Computed values

An O atom (bonded to 2 Ga and 1 Zn; 3.07 Å from the defect) at an O vacancy (charge +2; the missing O was bonded to 2 In and 2 Zn; nearest metals Zn at 2.2 Å, In at 2.4 Å, In at 2.4 Å, Ga at 3.0 Å and Zn at 3.5 Å) in amorphous InGaZnO4 was studied in DFT (r2SCAN) (remark: such values missed their lab check; a learned potential made the glass; includes a lasting rearrangement of the glass), where its C_Q (e²qQ/h) of ¹⁷O equals 4.51 MHz and its electric-field-gradient (EFG) asymmetry η equals 0.45.